Computed values

CaFe2O4-type BaGd$_{2}$O$_{4}$ was studied in r2SCAN, where its computed least direct gap equals 3.64 eV.
orthorhombic HfSnTe4 (Cmc21, orthorhombic) was studied in r²SCAN+rVV10, where its computed least direct gap equals 0.39 eV and its computed band gap with spin-orbit coupling equals 0.25 eV.
MnNb$_{3}$O$_{6}$ (C2/m, No. 12) was studied in r²SCAN+U, where its computed least direct gap equals 0.19 eV.
Within r2SCAN, Ag$_{2}$ZnSiO$_{4}$ (Pc, No. 7) is found to have a computed least direct gap of 1.14 eV.
Within r²SCAN+rVV10, Ag$_{2}$MgGeSe$_{4}$ (I$\bar{4}$, No. 82) is found to have a computed least direct gap of 0.99 eV.